DFT results

formula	theory	ideal work of separation [J/m2]	shortest interatomic distance across the interface [angstrom]	interface dipole barrier [eV]
bismuth vanadate (010) (Pbcn)/silicon(110) (Fd-3m) stack	r2SCAN+rVV10	1.71	1.68	0.00877